Calculated properties

Sr2Bi2O7 [Imma], Ti substituting for Bi (site 1 of 2), 1 in 8 | RS-DDH | theoretical width of the largest electronic gap close to EF 2.452 eV | theoretical energy gap between occupied and unoccupied states 2.452 eV | total spin magnetic moment of the cell 1 μ_B | maximum local spin moment 0.811 μ_B
HMnCl3 [P-1] | r2SCAN+rVV10 (remark: not the ground state) | theoretical band gap Eg 2.83 eV